DFT results

crystal; space group; system; theory; average volume per atom [Å^3/atom]
Al3As4Ga2Sb; R3m, No. 160; biaxial ε_∥ = +1.2%, (10-10) plane; GGA-PBE; 25.4